Computed values

Within MS1, a nanosheet of CaPb2Br6 (space group No. 12) (2 monolayers) is found to have a mean electron mass of 0.58 electron masses.
Within HSEsol, a sheet of MgI2 (space group P3m1) (4 layers) is found to have a mean electron mass of 0.38 electron masses.
Within r²SCAN+SOC, CaSn2S3 (space group No. 139) is found to have a mean electron mass of 0.10 electron masses.
Within HSE06, Na4Zn2TiSnS2Se6 (space group Cm) is found to have a mean electron mass of 0.29 electron masses.
PbGe11O16 (space group No. 21) was studied in r²SCAN, where its mean electron mass equals 0.57 electron masses.
Within r²SCAN+D3(BJ), AlSe (space group No. 63) (remark: doubtful) is found to have a mean electron mass of 0.47 electron masses.
KRhTe2 (space group No. 160) was studied in PBEsol, where its mean electron mass equals 0.22 electron masses.
Ba6MoWO12 (space group No. 148) was studied in r²SCAN+rVV10 (remark: doubtful), where its mean electron mass equals 1.59 electron masses.
BaCa3Au2O4Cl2 (space group No. 6) was studied in TM (remark: doubtful), where its mean electron mass equals 0.74 electron masses.
KNa2YCl6 (space group No. 146) was studied in SCAN (remark: doubtful), where its mean electron mass equals 5.31 electron masses.
Within vdW-DF, Pb2SnSSe2 (space group Imm2) (remark: doubtful: the gap is so narrow that the bands may be inverted) is found to have a mean electron mass of 0.12 electron masses.
Within rVV10, a nanosheet of InGaSSe (space group No. 156) (4 monolayers) (remark: doubtful: the gap is so narrow that the bands may be inverted) is found to have a mean electron mass of 0.15 electron masses.